| crystal | symmetry | system | functional | remark | ionization potential [eV] | lab value |
|---|---|---|---|---|---|---|
| germanium monophosphide | C2/m, No. 12 | freestanding sheet, 3 layers | GGA-PBEsol | - | 4.80 | - |
| GeS | - | sheet | r2SCAN+rVV10 | - | 5.33 | - |
| ZrPtS2Se2 | Pm, No. 6 | freestanding sheet, 1 layer | MS2 | doubtful | 5.64 | - |
| rhombohedral dibismuth triselenide | R-3m, No. 166 | freestanding sheet, 3 layers | PBEsol+D3(BJ) | - | 5.52 | - |
| barium monotelluride | - | slab cut parallel to the (110) plane, about 10 Å thick, with Cd for the outermost Ba | DFT-LDA | - | 5.88 | - |
| NaGaTe2 | I4/mcm, No. 140 | (101) face, 13.0 Å film | HSE06@PBE | - | 5.32 | - |
| HfS2 | - | neutral S vacancy in a sheet, 36-atom cell | HSE06 hybrid DFT | - | 4.92 | - |
| Al2NP | P-4m2 | (100) surface, 12.4 Å film | GGA-PBE | - | 4.84 | - |
| orthorhombic strontium difluoride | - | (010) face, 7.5 Å film | HSE06@PBE | - | 9.06 | SrF2 (Fm-3m): ionisation energy = 10.96 eV (printed as work function, counted from valence band top) |
| PbZnSSe | P3m1, No. 156 | (11-20) face, 5.9 Å film | GGA-PBEsol | doubtful: the cells may differ in a second way, such as a distortion that only some of them made, so their differences needn't come from the stated change | 5.23 | - |
| Li9Bi2Sb | Immm, No. 71 | (001) face, 21.0 Å film | r2SCAN meta-GGA | - | 4.05 | - |
| WMoS2Se2 | Cm, No. 8 | freestanding sheet, 3 layers | optB88-vdW | doubtful | 3.83 | - |
| Pt2SSe2Te | Cm | (010) surface, 3.8 Å film | GGA-PBEsol | - | 4.83 | - |
| CdCl2-type anhydrous magnesium chloride | - | freestanding sheet, 4 layers | PBE+D3(BJ) | - | 8.06 | - |
| vacancy-ordered double perovskite cesium hexaiodoplatinate(IV) | - | (111) face, 13.0 Å film | GGA-PBE | - | 5.39 | - |
| Bi2ScSbSe2Te4 | Pm | sheet, 2 layers | MS2 | - | 5.29 | - |